Computed values

compound & space group & case & method & remark & result \\
\hline
barium hexafluorostannate & Fm$\bar{3}$m & +1.6% (111) biaxial strain & DFT-LDA & - & electron effective mass 0.72 electron masses \\
MgCd$_{2}$Sn$_{3}$O$_{6}$ & P4mm, no. 99 & - & r2SCAN+rVV10 & - & lattice constant a 3.969 Å; lattice constant c 12.65 Å; density 5.843 g/cm³; mean distance to the nearest neighbour 2.168 Å \\
Zn$_{2}$SnPbAs$_{2}$Sb$_{2}$ & C2, no. 5 & - & DFT (PBEsol) & - & density of states within about 0.4 eV of the Fermi level 0.152 states/eV per atom \\
BaTaNO$_{2}$ & Imma, no. 74 & - & DFT (PBEsol) & - & electron effective mass 0.31 electron masses \\
VPt2SSe5 & P3m1 & spins alternating (10-10) planes & HSE06 hybrid DFT & - & magnetic moment 0.00 μB per atom \\
FeBiTe & P2$_{1}$/c, no. 14 & - & HSE06 hybrid DFT & - & formation energy 0.32 eV per atom \\
BaSbAs & P2$_{1}$/m, no. 11 & - & AM05 & doubtful: it includes the strain energy of another functional's geometry & formation energy -0.85 eV per atom \\
W$_{4}$NiRhAl$_{6}$ & P$\bar{3}$m1, no. 164 & - & DFT (PBEsol) & - & volume 13.9 Å³ per atom \\
Ga5N3As2 & C2 & - & HSE06 hybrid DFT & doubtful & hole mass (harmonic mean over directions) 0.316 m_e \\
BaS & Pm$\bar{3}$m, no. 221 & at 6 GPa & DFT (PBEsol) & - & electron effective mass 0.29 electron masses \\
Sc$_{2}$Ni$_{6}$B & Fm$\bar{3}$m, no. 225 & +2.4% uniaxial strain along [110] & HSE12s & - & volume 11.7 Å³ per atom \\
InGaAs2 & P3m1 & - & r2SCAN meta-GGA & - & formation energy -0.38 eV per atom \\
La2CdZnSb2O2 & P-4m2 & - & DFT (PBEsol) & - & elastic constant C13 41.97 GPa; elastic constant C33 77.93 GPa; elastic constant C44 11.36 GPa; Poisson's ratio (Hill average) 0.337; longitudinal speed of sound in a polycrystal 3.701 km/s; transverse speed of sound in a polycrystal 1.837 km/s \\
V$_{2}$Cu$_{3}$Ni$_{3}$ & Pmmm, no. 47 & - & PET-OMat-S (machine-learned potential) & - & bulk modulus 159 GPa \\
La$_{3}$Zn$_{2}$Hg$_{4}$ & C2/m, no. 12 & - & SevenNet-0 (machine-learned potential) & - & bulk modulus 49 GPa \\
Pt$_{5}$NiZn$_{4}$ & P4/mmm, no. 123 & - & BEEF-vdW & - & volume 14.7 Å³ per atom \\